1. UNiSn (F-43m): DFT-r2SCAN electronic density of states at the Fermi level N(EF) 0.17 per eV per atom
2. Pt8AuB5 (C2/m): DFT-r2SCAN electronic density of states at the Fermi level N(EF) 0.19 per eV per atom
3. Sc8CoPd2 (C2/m): DFT-r2SCAN electronic density of states at the Fermi level N(EF) 0.87 per eV per atom
4. CaCo6Ga6 (Immm): DFT-r2SCAN electronic density of states at the Fermi level N(EF) 0.42 per eV per atom